With r²SCAN on r²SCAN+rVV10 geometries, we obtain for a surface Ru atom (bonded to H and 9 Ru, and to O of the adsorbate; level with the adsorbate-free surface's top heavy atom) beside intact adsorbed O3 on Ru(0001) slab with H adatoms in threefold fcc sites at full monolayer coverage (surface coverage 0.99 nm⁻²) (remark: at best metastable, as a reacted form is lower; a bond of the surface opens) a Bader effective charge of ruthenium in the ground state of 0.35 e and a Bader charge of Ru with the core hole (hole charge included) of 0.02 e.

With rev-vdW-DF2, we obtain for the reaction Co(tmeda)Cl* → CoCl* + tmeda* on Si-terminated CoSi2(111) (tmeda: tetramethylethylenediamine) (remark: this method puts whole depositions too far uphill) a ΔE$_{rxn}$ (species adsorbed separately) of -0.23 eV.

Calculations on substitutional boron on the zirconium site (B$_{\mathrm{Zr}}$) in triclinic HfZrO$_{4}$ (P$\bar{1}$, No. 2) (ordered alloy) with DD-RSH-CAM (remark: this method missed its lab check on levels) yield a zero-phonon transition energy for electron capture by the q = 0 defect of 4.78 eV, a reorganization energy for electron capture by the q = 0 defect of 1.56 eV, a ⟨ħω⟩ (e⁻ capture, initial q = 0) of 59 meV, a Huang–Rhys factor S (lower bound, electron capture, q = 0) of 26.2, a classical barrier for nonradiative electron capture in the 0 charge state of 1.66 eV and an E$_{em}$ (radiative e⁻ capture, initial charge 0) of 3.22 eV.

Calculations on cubic Li$_{2}$PdAl (F$\bar{4}$3m, No. 216) (monocrystalline with (111) top facet, current flow in the plane of that facet and normal to [10$\bar{1}$], zero surface specularity) with r²SCAN + a Boltzmann size-effect model (remark: not checked against measurements; its bulk resistivity comes from a calculation that missed its lab check) yield a thin-film resistivity at 295 K and 5 nm thickness of 15.3 μΩ cm, a thin-film resistivity at 295 K and 10 nm thickness of 11.4 μΩ cm and a thin-film resistivity at 295 K and 20 nm thickness of 9.34 μΩ cm.

Calculations on CHOH adsorbed on Mo(110) precovered with 5.3 Cl per nm² (1.12 nm² cell) with rev-vdW-DF2 (remark: this method missed its lab check on clean surfaces; an adsorbed state may be short-lived) yield a change in adsorption energy relative to the clean surface (positive = weaker binding) of 0.44 eV.

Calculations on gaseous SnHBr2⁻ (singlet, anion of: dibromohydridotin) with ωB97X-D3(BJ) yield a vibrational zero-point energy of 0.201 eV.

With PBEsol + non-self-consistent spin-orbit coupling on rescaled r²SCAN geometries, we obtain for a free-standing 0.73 nm thick (11-20) film of WC (P-6m2) (5 atomic layers, 300 K, current along [1-100]) (remark: not checked against measurements; functionals differ widely on its moments) a Sharvin conductance per unit width with E$_{F}$ shifted by -0.2 eV of 2.54 G₀/nm, a Sharvin conductance per unit width with E$_{F}$ shifted by -0.1 eV of 2.71 G₀/nm, a Sharvin conductance per unit width with E$_{F}$ shifted by +0.1 eV of 3.22 G₀/nm and a Sharvin conductance per unit width with E$_{F}$ shifted by +0.2 eV of 3.73 G₀/nm.

With LAK on r²SCAN geometries, we obtain for an O atom (neighbours Zn at 2.00 Å (which has 4 O), Zn at 2.05 Å (4 O), In at 2.11 Å (5 O), In at 2.20 Å (5 O); 2.52 Å from the defect) at interstitial H (charge 0; as H on metal; nearest metals Zn at 1.9 Å, In at 2.1 Å, In at 2.4 Å, Zn at 2.8 Å and In at 3.3 Å) in amorphous In-Ga-Zn-O (In:Ga:Zn = 3:1:2) (remark: a learned potential made the glass; the structure isn't a minimum in HSE06; this form is never the stable one in HSE06) a N$_{s}$↑ − N$_{s}$↓ in the atom's PAW sphere of 0.003 electrons and a p-projected spin density integrated over the atomic PAW sphere of 0.096 electrons.

Calculations on the reaction N-H* + SiMe(NMe2)3 → N-SiMe(NMe2)2* + HNMe2 (first ligand exchange) on β-Si$_{3}$N$_{4}$(0001) with mixed NH$_{2}$ (6.0 per nm²) and NH (6.0 per nm²) termination (1.50 nm² slab cell) with ωB97M-V//r²SCAN+rVV10 with a CCSD(T) cluster correction (remark: not checked against measurements) yield an E$_{ads}$ of the unreacted molecule (negative = bound) of -0.70 eV, an E$_{rxn}$ (separated products vs. separated reactants) of -0.46 eV, a reaction energy from separated reactants to adsorbed products, before desorption of -0.83 eV and a desorption energy of the gaseous product of 0.37 eV.

With RPBE, we obtain for boron interstitial at the coincident-site interface joining the tetragonal polymorph of WSi$_{2}$(110) to the Ti-terminated TiN(111) face (one solute atom per 0.71 nm², with TiN strained 1.2% and 0.4% to fit a 4:9 surface-cell match at 0.2° rotation) (remark: the same calculation in r2SCAN missed its lab check; an idealized interface, with no sites tried inside the TiN; the conductor would break within itself first) a Δ(2γ_int) per solute atom in the Rice-Wang model, solute on the TiN fracture surface (negative = embrittling) of 0.17 eV.

With HSE06 on r²SCAN geometries, we obtain for an H atom (neighbours Zn at 1.70 Å (which has 4 O); nearest O at 2.32 and 2.50 Å) with the most spin in its sphere at interstitial H (charge 0; as H on metal; nearest metals Zn at 1.7 Å, Zn at 2.8 Å, Ga at 2.9 Å, In at 3.2 Å and In at 3.3 Å) in amorphous In-Ga-Zn-O (In:Ga:Zn = 2:1:2) (remark: a learned potential made the glass; the structure isn't a minimum in HSE06; this form is never the stable one in HSE06) an isotropic hyperfine constant A$_{iso}$ of ¹H of 1060 MHz, a ¹H HFCC (smallest-magnitude principal component) of 1059 MHz, a ¹H hyperfine interaction along the principal axis of second-strongest coupling of 1060 MHz and a strongest principal hyperfine coupling to the hydrogen-1 nucleus of 1062 MHz.

With r2SCAN meta-GGA, we obtain for substitutional Se on the Ir site at the (111) intrinsic stacking fault in cubic Ir (Fm$\bar{3}$m, No. 225) (remark: not checked against measurements; a lower structure may be missing) a ΔE$_{seg}$ (site adjacent to the fault plane, nearest position, negative = segregation favored) of -0.431 eV.

With DFT (PBEsol), we obtain for randomly placed Cl atoms on N sites in HfN (Fm-3m) (12.0 per 100 lattice sites, or 24% of the N sites) (remark: the lattice partly rebuilt itself on relaxing; a cell changed shape, which a film might not allow; not fully relaxed) a typical d$_{NN}$(Cl–Cl) of 2.95 angstrom, a typical separation of Cl from its nearest N neighbour of 3.09 angstrom, a typical separation of Cl from its nearest Hf neighbour of 2.47 angstrom, a typical d$_{NN}$(N–N) of 3.15 angstrom, a typical separation of N from its nearest Hf neighbour of 2.16 angstrom and a typical d$_{NN}$(Hf–Hf) of 2.96 angstrom.

With scalar-relativistic r²SCAN, we obtain for the isolated neutral Rh–Cd diatomic system (screened-to-unscreened ratio of the internuclear potential, for the lowest state found) (remark: not checked against measurements) an interatomic screening function at 0.8 Å separation of 0.0152, an interatomic screening function at 0.9 Å separation of 0.0104, an interatomic screening function at 1 Å separation of 0.00741, an interatomic screening function at 1.1 Å separation of 0.00530, an interatomic screening function at 1.2 Å separation of 0.00378 and an interatomic screening function at 1.3 Å separation of 0.00267.

With r²SCAN ΔSCF on r²SCAN+rVV10 geometries, we obtain for an F atom (bonded to Hf; one of 2 alike) of intact adsorbed HfF4 on monoclinic HfO$_{2}$($\bar{1}$11) hydroxylated to 2.3 bridged and 2.3 terminal OH groups/nm² (surface coverage 0.76 nm⁻²) (remark: not checked against measurements) a chemical shift ΔE$_{b}$ of the fluorine 1s binding energy relative to fluorine bonded to hafnium in HfF$_{4}$ vapour of -3.26 eV, an initial-state contribution to the fluorine 1s chemical shift from fluorine bonded to hafnium in HfF$_{4}$ vapour of -1.95 eV and a final-state contribution to the F 1s core-level shift relative to F bonded to Hf in gas-phase HfF$_{4}$ of -1.31 eV.

With RPBE//rev-vdW-DF2, we obtain for the reaction SiI3N(C(CH3)(NCH3))(CH3)* → SiI2N(C(CH3)(NCH3))(CH3)* + I* on Si-terminated IrSi(011) (axes b < a < c) (remark: a lower, chelated state may have been missed; the reactant is unbound in this method, so this means little) a transition-state energy relative to the adsorbed reactant of 0.10 eV.

With DFT (PBEsol), we obtain for Pt_4 on Si(111) terminated with 1 ML CH$_{3}$, counted as one CH$_{3}$ per top Si atom (most favorable adsorption geometry found, cluster unreacted with the surface) (remark: the same calculation in r2SCAN+rVV10 missed its lab check; includes a reaction with the surface; rests on an intact structure that is metastable against reacting with the surface) an E$_{b}$/n relative to isolated adatoms (positive = attractive) of -0.91 eV.

With r2SCAN meta-GGA, we obtain for an O atom (bonded to 1 In, 1 Ga and 2 Zn; 2.77 Å from the defect) at interstitial H (charge -1; as H on metal; nearest metals Zn at 1.6 Å, Zn at 1.8 Å, In at 2.9 Å, Zn at 3.0 Å and In at 3.3 Å) in amorphous In-Ga-Zn oxide (In:Ga:Zn = 1:1:4) (remark: such values missed their lab check; a learned potential made the glass; usually not the lowest form at this charge) a ¹⁷O quadrupole coupling constant (C_Q) of -2.61 MHz and a quadrupolar asymmetry parameter η$_{Q}$ of 0.68.

With B2GP-PLYP-D3(BJ)//ωB97X-D3(BJ), we obtain for the gas-phase dissociative electron attachment e⁻ + SiF2(SMe) → SiF(SMe) + F⁻ (remark: not checked against measurements) a thermodynamic threshold (T = 0 K) of 1.28 eV.

Calculations on the isolated neutral Xe–Lu diatomic system (lowest electronic state found, relative to the separated-atom limit) with scalar-relativistic CCSD(T) (remark: not checked against measurements) yield a pair interaction energy at an interatomic distance of 2.2 Å of 4.688 eV, a pair interaction energy at an interatomic distance of 2.4 Å of 2.517 eV, a pair interaction energy at an interatomic distance of 2.6 Å of 1.325 eV and a pair interaction energy at an interatomic distance of 2.8 Å of 0.713 eV.

Calculations on the removal of one surface atom as ZnCl2(g) on InGaZnO$_{4}$ (amorphous, initially bare) after HCl adsorption to a surface coverage of 1.7 per square nanometer (lateral cell area of 1.16 nm²) with RPBE//r²SCAN+rVV10 (remark: not checked against measurements; a rebuilt layer, which a real surface needn't reach; an upper bound; one patch of a glass that a learned potential made) yield an energy of removal at the most favourable site found, using surface ligands where any are needed of 1.90 eV.

Calculations on MoO2Cl2 adsorbed on Mo native oxide, modeled as a-MoO$_{3}$ with 4.1 OH/nm² (lateral cell area: 1.46 nm²) with r²SCAN+rVV10 (remark: one patch of a glass that a learned potential made) yield a supercell dipole moment change due to adsorption, positive when the positive end points to the vacuum of -0.08 e Å, a shift in the adsorption energy due to zero-point vibrations of 0.03 eV and a molar entropy of adsorption (harmonic) at 250 °C and 1 bar of -184 J/(mol K).

Calculations on an O vacancy (charge +1; the missing O was bonded to 2 Ga and 1 Zn; nearest metals Ga at 1.6 Å, Ga at 1.9 Å, Zn at 2.2 Å, Zn at 3.0 Å and Zn at 3.4 Å) in amorphous gallium-zinc oxide (1:5 Ga:Zn) with LAK on r²SCAN geometries (remark: not checked against measurements; a learned potential made the glass; the structure isn't a minimum in HSE06; this form is never the stable one in HSE06) yield an rms width of the whole ESR spectrum from In, Ga and H hyperfine coupling of 43.8 mT, a square root of the second central moment of the full EPR spectrum due to In, Ga and H hyperfine interactions without the nucleus contributing most of 9.7 mT and a spin participation number divided by the number of atoms in the cell (N ≈ 150) of 0.069.

With HSE06 hybrid DFT, we obtain for Zn incorporated on the B sublattice in zinc-blende boron monophosphide (F-43m) a shortest Zn–P bond length, q = 0 of 2.15 angstrom, a Zn off-site displacement, q = 0 of 0.05 angstrom, a shortest Zn–P bond length, q = -1 of 2.15 angstrom and a Zn off-site displacement, q = -1 of 0.02 angstrom.

With ωB97M-V/SMD//B3LYP-D4 with no outer waters, we obtain for [As(C$_{2}$H$_{4}$NO$_{2}$)(OH)$_{5}$]- (solvent: water) (octahedral, singlet, ligand bound by 1 amine N; ligand, in any protonation state: glycinate) an intrinsic atomic orbital partial charge on arsenic of 2.06 e, an intrinsic atomic orbital charge on the glycinate ligand of -0.58 e, an average net charge per OH⁻ ligand from IAO population analysis of -0.50 e and an IAO charge on the most positive H of 0.401 e.

Calculations on an O atom (bonded to 1 In, 1 Ga and 2 Zn; to 1 In and 2 Zn without the defect; 3.73 Å from the defect) at interstitial H (charge -1; as H on metal; nearest metals In at 1.8 Å, Zn at 1.9 Å, Zn at 1.9 Å, Zn at 2.3 Å and Ga at 3.2 Å) in amorphous In-Ga-Zn-O (In:Ga:Zn = 2:1:1) with r2SCAN meta-GGA (remark: such values missed their lab check; a learned potential made the glass; usually not the lowest form at this charge) yield a ¹⁷O quadrupole coupling constant (C_Q) of 2.99 MHz and a quadrupolar asymmetry parameter η$_{Q}$ of 0.79.

Calculations on oxygen vacancy in amorphous In–Ga–O (In:Ga = 1:5) (mean of the samples) with DD-PBE0 (remark: a learned potential made the glass; not checked against measurements) yield an E$_{CBM}$ − ε(+2/0), each charge state in its own ground-state site of 0.53 eV.

Calculations on cubic In$_{3}$S$_{4}$ (Fd$\bar{3}$m, No. 227) (geometry optimized at the r²SCAN level) with HSE06 + Boltzmann transport with a constant mean free path (remark: the same calculation in r2SCAN missed its lab check) yield an apparent carrier conc. n$_{Hall}$ at 295 K (from magnitude of avg. R$_{H}$) of 0.698 ×10²² cm⁻³ and a 295 K Hall mobility per nm of MFP of 3.74 cm²/(V s).

With r²SCAN-D4//ωB97X-D3(BJ), we obtain for the exchange reaction Rh(CH$_{2}$CHCH$_{2}$)(CO)$_{2}$(g) + Si$_{2}$H$_{6}$(g) → RhH(CO)$_{2}$(g) + CH$_{2}$CHCH$_{2}$SiH$_{2}$SiH$_{3}$(g) (remark: not checked against measurements; a lower saddle may exist) an enthalpy of the singlet transition state for step 2 of 2 relative to the separated reactants at 298 K of 39.1 kJ/mol.

Calculations on the reaction H* + H* → H2(g) (recombinative desorption) at the two atoms of one dimer (Si-H and Si-H) on H-covered Si(001)-2×1, with one As atom just under the site (2.36 nm² cell) with r²SCAN+rVV10 yield a TS distance between the two H atoms that become bonded of 1.03 angstrom, a R(Si-H) in the transition-state geometry, shorter of the two bonds broken of 1.78 angstrom, a R(Si-H) in the transition-state geometry, longer of the two bonds broken of 1.82 angstrom and a lower-bound estimate of the transition structure's imaginary frequency of 1336 cm^-1.

Calculations on amorphous In-Ga oxide (In:Ga = 3:1) with r2SCAN meta-GGA (remark: a learned potential made the glass) yield a share of linked metal-oxygen polyhedra that share a corner of 71 %, a share of linked metal-oxygen polyhedra that share an edge of 28 % and a share of linked metal-oxygen polyhedra that share a face of 1 %.

With r2SCAN meta-GGA, we obtain for one added water molecule (whole or as two hydroxyls) in amorphous In-Zn oxide (In:Zn = 1:2) (at a site beside a void where it rests at charge 0 as two hydroxyls, with O bonded to Zn at 1.99 Å, In at 2.18 Å, In at 2.36 Å, and O bonded to In at 2.20 Å, In at 2.21 Å, Zn at 2.46 Å, Fermi level at the conduction band minimum, against water vapour) (remark: a learned potential made the glass; not checked against measurements, and a related check on crystals missed; without dispersion; one site in one model) a formation energy in charge state 0 of -1.56 eV.